First-principles data

- monoclinic Cr1 N3 Y2 (space group C2/m): r2SCAN formation energy -1.39 eV atom⁻¹
- rhombohedral Al2 Ba1 Rh1 (space group R-3m): AM05 electronic density of states near the Fermi level (within about 0.2 eV) 0.751 states/eV per atom, Fermi-surface average of vF 4.943 10⁵ m/s
- monoclinic Co2 Fe1 Ni5 (space group P2/m): mBEEF net magnetization 1.25 μB/atom
- MnCr2SnO6 (space group R3): HSE06 formation energy -2.04 eV atom⁻¹
- monoclinic Ag2 Al2 Se3 Te1 (space group C2), -3% biaxial strain in the (001) plane: r2SCAN E_strained − E_unstrained 9.796 meV per atom, ⟨σ∥⟩ (tension positive) -2.012 GPa
- 1T-SnSe2 (space group P-3m1), +1.5% uniaxial strain along [11-20]: r2SCAN+D3(BJ) a 3.829 angstrom, lattice constant c 6.195 angstrom, ρ_calc 5.787 g/cm^3, average nearest-neighbour interatomic distance 2.703 angstrom, distance from tin to the closest atom in its first coordination shell 2.703 angstrom, maximum first-shell Sn–neighbour separation r_max 2.725 angstrom [experiment: unstrained SnSe2 (CdI2 type (C6), P-3m1): a = 3.799 Å; unstrained SnSe2 (trigonal, P-3m1): density 6.01 g/cm³]
- orthorhombic Al1 As4 B2 In1 (space group Pmm2), on the lattice of InAlB2P4: PBEsol theoretical energy band gap 0.00 eV
- rhombohedral ordered ZnSe0.25Te0.75 (space group R3m): rSCAN theoretical smallest valence-to-conduction band gap at the same k-point 1.105 eV